Calculated properties

compound	symmetry	method	K0 [GPa]
BaSrPtGa	R3m	MACE-MPA-0 (machine-learned potential)	16
Mo₁₀AlSn	C2/m	PET-MAD-S 1.6 (machine-learned potential)	187
ordered In₀.₂₅Ga₀.₅Al₀.₂₅Sb₀.₂₅P₀.₇₅	Pm	DFT-PBEsol	70
Ba₄PTe₂I	I4/mmm	DFT-PBEsol	30
LuCu₄Au	F4̄3m	MACE-MPA-0 (machine-learned potential)	114
NaInTe₂	I4̄2d	PET-OMat-S (machine-learned potential)	21
Mo₆AlGe	Pm3̄	DFT (LDA)	259
In3GaAsSb3	R3m	PET-OMat-S (machine-learned potential)	39